Compound & Space group & Case & Theory & Remark & Result \\
\hline
Rb4AuBr3 & Cmmm & in the Cs4AuBr3 lattice & HSE & - & mean nearest-neighbour distance 3.668 Å; average of the 6 shortest interatomic distances from the Rb site 3.689 Å \\
HfZr4Cu & P4/mmm & - & GGA-PBEsol & without LO-TO splitting & highest-frequency Γ mode without LO–TO splitting 187 cm⁻¹ \\
Sr3GaO & Pm-3m & - & HSE & - & volume per atom 27.3 Å3/atom \\
Mg3Y6CuNi2 & Cmmm & - & HSE & - & ΔEf -0.23 eV/atom \\
Ba2PtAu & Amm2 & - & GGA-PBEsol & - & lowest zone-center optical phonon frequency (negative if imaginary) 53.32 cm⁻¹ \\
BeCdGeS3O & P1 & - & DFT-LDA & - & computed band gap Eg 1.61 eV \\
VRu2Zn & P4/mmm & - & SCAN & - & density of states within about 0.2 eV of the Fermi energy 0.627 states/eV per atom; Fermi velocity averaged over the Fermi surface 3.777 10⁵ m/s \\
Ti4AuZnC2 & P-6m2 & - & SevenNet-0 (machine-learned potential) & - & c44 49.31 GPa; Poisson's ratio from the Hill-averaged bulk and shear moduli 0.293; polycrystalline longitudinal elastic wave velocity vl 5.178 km s⁻¹; polycrystalline shear wave velocity 2.801 km s⁻¹; Debye characteristic temperature from elastic data 384.5 K \\